Simulation summary

formula  symmetry  case  method  remark  result
CdHgTe2  P21/c  sheet, 2 layers  GAM  -  ionization potential 5.20 eV
Zr2CoNi  P2_1/m  (1 0 0) facet, 9.8 Å thick film  LDA  -  work function 3.95 eV
SrAg2S2  P-3m1  -  HLE17  -  mean electron effective mass 0.25 electron masses
Sc4RhGa3  -  film, in (110) orientation,, slab thickness of about 9 Å  HSE06  -  computed band gap 0.00 eV
YZrZn2  Fm-3m  -  PET-MAD-S 1.6 (machine-learned potential)  without LO-TO splitting  highest zone-center phonon frequency 177 cm⁻¹
Pd14SnSb  P4/mmm  neutral Pd vacancy (site 3 of 5), 32-atom supercell, elemental reference states  PBEsol  -  formation energy 0.64 eV
nickel(II) telluride  R3m  -  optB88-vdW  -  density of states within about 0.4 eV of the Fermi level 0.568 states/eV per atom
Sc4RhPd2Ga  R-3m  (10-10) facet, 6.7 Å thick film  r²SCAN+SOC  -  density of states within about 0.2 eV of the Fermi level 0.724 states/eV per atom
PbMn2O6  P-31m  -  LDA  not the ground state  net magnetic moment 0.57 μB per atom
elpasolite-type K2LiFeF6  -  neutral Fe vacancy, 40-atom host supercell  r²SCAN  -  net spin moment of the cell 12 μB; largest spin moment on one atom 3.362 μB
HfTaNb6  Amm2  neutral Nb vacancy (site 4 of 4), 32-atom supercell, elemental reference states  N12  doubtful: it includes the strain energy of another functional's geometry  formation energy 2.78 eV
Nb2NiAl3  P6_3/mmc  (10-10) facet, 4.4 Å thick film  SOGGA  doubtful: it includes the strain energy of another functional's geometry  surface energy 2.40 J/m²